{"compound": "α-cristobalite SiO2(101) with 4.9 single silanols per nm²", "system": "band of the O-H stretch of hydrogen-bonded OH bonded to Si (one mode per cell) at the reacting site after the step O-Hf(C5H5)(OH)2* + H2O → O-Hf(OH)3* + CpH (earlier: HfCp(NMe2)3 binds at O-H and loses NMe2 as HNMe2, then H2O replaces the grafted group's NMe2 with OH, releasing HNMe2 (twice)), 1.6 nm² cell", "method": "r²SCAN+rVV10", "remark": "such values missed their lab check in r2SCAN+rVV10; the product may have lower forms", "harm. freq. [cm^-1]": 3142, "harmonic freq. (deuterated, H → D) [cm^-1]": 2295}